First-principles data

HfZrSe3Te (P-3m1) by rev-vdW-DF2 => D(E) averaged from about 0.4 eV below to about 0.4 eV above EF 0.245 states/eV per atom
magnesium silicide (P4/nmm), neutral antisite Mg on the Si sublattice (Mg_Si), periodic cell with 24 atoms by r2SCAN (remark: doubtful) => D(E) averaged from about 0.4 eV below to about 0.4 eV above EF 0.296 states/eV per atom
Hf3Zr3In (P63/m), neutral Hf vacancy, 28-atom cell by MS-PBEl => D(E) averaged from about 0.4 eV below to about 0.4 eV above EF 1.013 states/eV per atom
dinickel germanide (P-62m), neutral Ge-site vacancy (V_Ge) (site 1 of 2), periodic cell with 27 atoms by r²SCAN+rVV10+SOC => D(E) averaged from about 0.4 eV below to about 0.4 eV above EF 0.710 states/eV per atom
1T-NbS2 (P-3m1) by GFN1-xTB (tight binding) (remark: doubtful: it relaxed to a cell whose proportions differ from the given one's by over 8%) => D(E) averaged from about 0.4 eV below to about 0.4 eV above EF 0.945 states/eV per atom
NiAg2Cu5 (Pmmm), neutral C interstitial, 32-atom cell by HSE06 => D(E) averaged from about 0.4 eV below to about 0.4 eV above EF 0.231 states/eV per atom
LaZnSi (P-6m2) by HSE06 => D(E) averaged from about 0.4 eV below to about 0.4 eV above EF 0.504 states/eV per atom
TaRhCu4 (F-43m), Ir dopant on a Rh site (Ir_Rh), 1-in-4 replacement by r²SCAN-L => D(E) averaged from about 0.4 eV below to about 0.4 eV above EF 0.394 states/eV per atom
TaNb2Ge6 (C222), Bi dopant on a Ge site (Bi_Ge) (next to 5 Ge, 2 Nb and 3 Ta), with 4.17% bismuth by r2SCAN => D(E) averaged from about 0.4 eV below to about 0.4 eV above EF 0.332 states/eV per atom
Hf7ZrFe2Ni2As4 (Cm) by HSE06 => D(E) averaged from about 0.4 eV below to about 0.4 eV above EF 0.477 states/eV per atom
trichromium silicide (Pm-3n), Sb dopant on a Cr site (Sb_Cr), 1-in-24 replacement by TM => D(E) averaged from about 0.4 eV below to about 0.4 eV above EF 0.735 states/eV per atom
RuRh3Co2Al6 (P4/mmm) by r2SCAN => D(E) averaged from about 0.4 eV below to about 0.4 eV above EF 0.290 states/eV per atom, spin polarisation in the vicinity of the Fermi level 14.84 %, maximum spin magnetic moment on a single atom 0.610 μ_B